First-principles data

compound	symmetry	case	functional	remark	result	observed
hexagonal VN	P-6m2	vacancy-assisted Co migration, at a V lattice site with a paired V vacancy, rich limits bounded by the pure elements or by spontaneously forming vacancies, no competing compounds included	r2SCAN	this method missed its lab check; diffusion in real samples may be far faster	Q with thermal equilibrium vacancies (V-rich limit) 6.58 eV; Q with thermal equilibrium vacancies (N-rich limit) 3.87 eV	-
low-density a-InGaZnO4 model with ρ = 5.24 g·cm⁻³	-	O atom (bonded to 4 In; 3.67 Å from the defect) at interstitial H (charge +1; as a hydroxyl; nearest metals Zn at 2.4 Å, Zn at 2.4 Å, In at 2.7 Å, In at 2.7 Å and In at 2.7 Å)	r2SCAN	not checked against measurements; a learned potential made the glass; without the cell's charged background, about 0.2 eV higher per unit of positive charge; with the core hole its sign may differ	initial-state O 1s core-level binding energy shift relative to the O average in the defect-free film -0.24 eV; O 1s binding energy shift without final-state effects, relative to the same atom in the absence of the defect -0.12 eV	-
H2 adsorbed on Ru(0001) precovered with 3.9 C2H5 per nm²	-	1.02 nm² cell	rev-vdW-DF2	this method missed its lab check on clean surfaces; an adsorbed state may be short-lived	energy of adsorption (negative = exothermic) -0.46 eV	-
amorphous HfO2 with 6.7×10¹⁴ OH/cm²	-	reaction O-H* + MoO2Cl2 → O-MoO2Cl* + HCl at a full inhibitor layer of ethanol (bound by EtOH + OH* → C2H5O* + H2O; 5.9 per nm²), supercell area of 1.19 nm²	rev-vdW-DF2//r2SCAN+rVV10	not checked against measurements; a surface atom is drawn up, over an unknown barrier; from a constrained structure, not a true saddle; one patch of a glass that a learned potential made; the true top may be higher	saddle-point energy relative to the isolated reactants 0.63 eV; activation energy from the adsorbed state 1.10 eV; change in transition-state energy due to the inhibitor (inhibited − uninhibited, most favorable site on each) 1.43 eV	-
periclase (MgO)	-	Fe substitutional on Mg (Fe_Mg), defect density 1e20 cm-3, +1 charge state, 5 unpaired spins, electron-phonon scattering not included	PBEsol (partly with r2SCAN force constants) + T-matrix and Boltzmann transport	the same calculation in r2SCAN missed its lab check on dopants that give free carriers; leaves out scattering by the defect's spin or reorientation	lattice thermal conductivity at 300 K with defect scattering from the mass difference only 47.2 W/(m K)	-
gas-phase reaction Si(OMe)3(OPh) → Si(OMe)3 + OPh	-	-	PBE0-D3(BJ)	not checked against measurements	reaction enthalpy for bond cleavage at 298 K 424.0 kJ mol⁻¹; entropy change of the reaction at 298 K and 1 bar 189 J/(mol K)	-
I atom loss from gas-phase TiI3⁻ to give TiI2⁻	-	-	ωB97M-V//ωB97X-D3(BJ)	not checked against measurements; unsure, as CCSD(T) disagrees; a ground state's spin is unsure	E_diss at 0 K 3.78 eV	-
δ′-NbN	-	-	r2SCAN+rVV10//rev-vdW-DF2	not checked against measurements	E_f -1.39 eV/atom	NbN (ε, hexagonal, P63/mmc): formation enthalpy = -234 kJ/mol